First-principles data

With HSE06 hybrid DFT, we obtain for a nitrogen dangling bond with two Si neighbours and one Ga neighbour plus an added F atom, near the interface of Si3N4 grown on the polar faces of Al0.25Ga0.75N (1.4 Å into the amorphous Si3N4 from interface 1, the metal face, (0001), of Al0.25Ga0.75N against Si3N4) (remark: one site in one model; the passivant doesn't stay bonded at the defect; the defect moves or rebonds away from this site; this method missed its lab check) a Fermi contact coupling of 14N at the atom carrying the most spin, charge state -1 of 28.8 MHz.
Calculations on a vacancy on the Ga site near the interface of Al2SiO5 and GaN (0001) (0.8 Å into the GaN from interface 1, the Ga face, (0001), of GaN against Al2SiO5, at a site bonded to 3 N + 1 O) with HSE06 hybrid DFT (remark: one site in one model; the defect moves or rebonds away from this site; this method missed its lab check) yield a Fermi contact coupling of 14N at the atom carrying the most spin, charge state +2 of 19.0 MHz.
With HSE06 hybrid DFT, we obtain for near-interface Al vacancy in Al2O3/Al0.25Ga0.75N(0001) (3.4 Å into the Al0.25Ga0.75N from interface 1, the Ga face, (0001), of Al0.25Ga0.75N against Al2O3, at a site bonded to 4 N) (remark: one site in one model; the defect moves or rebonds away from this site; this method missed its lab check) a Fermi contact coupling of 14N at the atom carrying the most spin, charge state +4 of 38.6 MHz.
Calculations on a vacancy on the Ga site near the interface of HfO2 and GaN (0001) (6.1 Å into the GaN from interface 1, the Ga face, (0001), of GaN against HfO2, at a site bonded to 4 N) with HSE06 hybrid DFT (remark: one site in one model; this method missed its lab check) yield a Fermi contact coupling of 14N at the atom carrying the most spin, charge state -1 of 18.6 MHz.
With HSE06 hybrid DFT, we obtain for N_O-H complex near the a-Al2O3/a-InGa3Zn2O8 interface (2.5 Å into the amorphous InGa3Zn2O8 from interface 1) (remark: one site in one model; the passivant doesn't stay bonded at the defect; this method missed its lab check) a Fermi contact coupling of 14N at the atom carrying the most spin, charge state +5 of 17.7 MHz.
Calculations on an O vacancy with added N near the interface of amorphous SiO2 on amorphous InGaZnO4 (3.1 Å into the amorphous InGaZnO4 from interface 2) with HSE06 hybrid DFT (remark: one site in one model; this method missed its lab check) yield a Fermi contact coupling of 14N at the atom carrying the most spin, charge state +3 of 24.3 MHz.